DFT results

| Formula | System | Method | Remark | Result |
|---|---|---|---|---|
| Ru(0001), with a quarter layer of O in hcp hollows (2×2) | band of the bend of CH bonded to two C and Pt (mixed with the C-C stretch of CH bonded to two C and Pt; the highest in wavenumber of 7 such; one mode per cell) at the reacting site after the step Pt(MeCp)Me3 → Pt(MeCp)Me2* + Me*, 1.0 nm² surface cell | rev-vdW-DF2 | such values missed their lab check in r2SCAN+rVV10; the product may have lower forms | harmonic wavenumber 1373 cm-1 |
| bare Mo(110) | band of the up-and-down vibration of H bonded to three Mo (mixed with the in-plane vibration of H bonded to three Mo; one mode per cell) at the reacting site after the step N2H4 → NHNH2* + H* (N2H4 dissociates at a bond to H), 1.1 nm² cell | r2SCAN+rVV10 | the product may have lower forms | share of the named motion in the band 66 % |
| interstitial-type O defect near the boundary of non-crystalline Al₂O₃ on non-crystalline In₃GaZn₂O₈ | z = 1.3 Å into a-Al₂O₃ (z = 0 at interface 1), nearest bonded atoms 2 O at q = +2 and 3 Al at q = -2 | HISS | one site in one model; shallow levels aren't counted; includes a wider rearrangement of the stack; the defect moves or rebonds away from this site; its depth differs with its charge | stable charge with the Fermi level at the VBM of amorphous In3GaZn2O8 2 e; stable charge with the Fermi level at the CBM of amorphous In3GaZn2O8 -2 e |
| SiCl₂I* → SiCl₂* + I* on Si-terminated HfSi(210) (b < c < a) | - | r2SCAN+rVV10//rev-vdW-DF2 | the same calculation in rev-vdW-DF2 missed its lab check | activation barrier from the adsorbed reactant 0.08 eV |